- FeCoNi6 (P4/mmm): PBEsol+SOC density of states within about 0.2 eV of the Fermi level 1.380 states/eV per atom, largest spin moment on one atom 2.783 μB, largest orbital moment on one atom, in size 0.111 μB
- V₅CoSi₂ (P4̄m2, No. 115): PBEsol density of states within about 0.2 eV of the Fermi level 0.780 states/eV per atom, shear modulus (Hill average) 121.0 GPa, Young's modulus (Hill average) 306.6 GPa, elastic constant C11 364.1 GPa, elastic constant C12 158.2 GPa, elastic constant C13 118.2 GPa
- HfZrTa6Ge4 (Amm2): MS-B86bl density of states within about 0.4 eV of the Fermi level 0.402 states/eV per atom
- TeSbCl (P3m1): HSE06+D3 density 4.996 g/cm³, mean distance to the nearest neighbour 2.910 Å, lattice constant a 4.136 Å, lattice constant c 6.391 Å, mean distance from the Sb site to its 6 nearest neighbours 2.916 Å
- NbMnIn (P6₃/mmc, No. 194): MACE-MPA-0 (machine-learned potential) formation energy 0.08 eV/atom
- VWMoSe₆ (P3m1, No. 156): LDA (remark: doubtful) volume 19.0 Å³/atom
- CoNi₄Ag₃ (Cmmm, No. 65): LDA density of states within about 0.2 eV of the Fermi level 1.239 states/eV per atom, spin polarisation near the Fermi level -73.36 %, largest spin moment on one atom 1.789 μB
- ZrHf₂SiC₄ (R3m, No. 160): HSE06 calculated band gap 0.00 eV
- NbV₅ (Cmmm, No. 65), -0.5% biaxial strain in the (001) plane: PBEsol density of states within about 0.2 eV of the Fermi level 1.661 states/eV per atom, energy relative to the unstrained cell 0.586 meV/atom, mean in-plane stress, positive in tension -1.426 GPa
- Zr3PdNi3P4 (Pm): PET-OMat-S (machine-learned potential) bulk modulus 149 GPa
- CdIn₈ (I4/mmm, No. 139), at 2 GPa: WC calculated band gap 0.00 eV
- Ni₄BiSn₂Sb (I4/mmm, No. 139): r²SCAN+rVV10 volume 18.0 Å³/atom
- delta-Pd₂Al₃, +2.25% shear strain between [0001] and [11-20]: r2SCAN mean distance to the nearest neighbour 2.529 Å, shortest distance from Pd to its first shell of neighbours 2.521 Å, longest distance from Pd to its first shell of neighbours 2.938 Å
- PbS₃ (P2₁/m, No. 11): r²SCAN+rVV10 calculated band gap 0.37 eV
- Cu₄STe₃ (P4mm, No. 99), on the lattice of Fe4STe3: TM density of states within about 0.2 eV of the Fermi level 0.549 states/eV per atom
- ZrTi₂Se₆ (P3̄1m, No. 162): r²SCAN+D3(BJ) volume 23.1 Å³/atom